PBEsol on HSE06+D3(BJ) geometries run on h-BN on monolayer MoS2, model's 126 N atoms bonded to three B in the h-BN in a stack (remark: atoms' shifts narrowly missed their lab check; one small model of the interface) finished: mean initial-state N 1s binding-energy shift (relative to the mean line inside the h-BN) = 0.01 eV, lowest initial-state N 1s binding-energy shift (relative to the mean line inside the h-BN) = -0.01 eV, highest initial-state N 1s binding-energy shift (relative to the mean line inside the h-BN) = 0.04 eV
PBEsol on r²SCAN geometries run on amorphous ZrO2 between TiN(001) electrodes with 5.2 more O per nm², model's 38 N atoms bonded to six Ti in the electrode in a stack (remark: atoms' shifts narrowly missed their lab check; one small model of the interface) finished: mean initial-state N 1s BE shift vs. the mean BE inside the electrode = -0.14 eV, N 1s ΔBE (initial state, min) vs. the electrode-interior average = -0.34 eV, maximum initial-state N 1s core-level shift relative to the mean line inside the electrode = 0.06 eV
PBEsol on HSE06 geometries run on a-Al₂O₃ on a-Si₃N₄, model's 14 N atoms bonded to two Si and one Al in the amorphous Si3N4 in a stack (remark: atoms' shifts narrowly missed their lab check; one small model of the interface) finished: ⟨ΔEB⟩ of N 1s (initial state, zero at the mean line inside the amorphous Si₃N₄) = 0.04 eV, min. initial-state N 1s CLS (vs. a-Si₃N₄ interior average) = -0.70 eV, maximum initial-state N 1s core-level shift relative to the mean line inside the amorphous Si₃N₄ = 0.81 eV
PBEsol on HSE06 geometries run on SiO₂ on polar Al₀.₂₅Ga₀.₇₅N surfaces, model's 28 N atoms bonded to three Ga and one Al in the Al0.25Ga0.75N in a stack (remark: atoms' shifts narrowly missed their lab check; one small model of the interface) finished: avg. initial-state N 1s CLS vs. mean BE in the Al₀.₂₅Ga₀.₇₅N interior = -0.08 eV, lower end of the range of initial-state N 1s binding energy shifts from the average line inside the Al₀.₂₅Ga₀.₇₅N = -0.56 eV, max ΔBE(N 1s), initial state only, vs. the mean line inside the Al₀.₂₅Ga₀.₇₅N = 0.17 eV
PBEsol on r²SCAN geometries run on amorphous HfO2 and amorphous SiO2 between TiN(001) electrodes with 1.7 more O per nm², model's 6 N atoms bonded to five Ti and one Hf in the electrode in a stack (remark: atoms' shifts narrowly missed their lab check; one small model of the interface) finished: mean initial-state N 1s BE shift vs. the mean BE inside the electrode = -0.05 eV, N 1s ΔBE (initial state, min) vs. the electrode-interior average = -0.26 eV, maximum initial-state N 1s core-level shift relative to the mean line inside the electrode = 0.10 eV
PBEsol on HSE06 geometries run on SiO₂ on polar GaN surfaces, model's 7 N atoms bonded to three Ga and one Si in the GaN in a stack (remark: atoms' shifts narrowly missed their lab check; one small model of the interface) finished: avg. initial-state N 1s CLS vs. mean BE in the GaN interior = -0.01 eV, lower end of the range of initial-state N 1s binding energy shifts from the average line inside the GaN = -0.29 eV, max ΔBE(N 1s), initial state only, vs. the mean line inside the GaN = 0.38 eV